First-principles data

Compound; Space group; Case; Functional; Volume [Å^3/atom]
Hf3Zr3Al6C10; No. 156; at 5 gigapascals; PBE; 11.9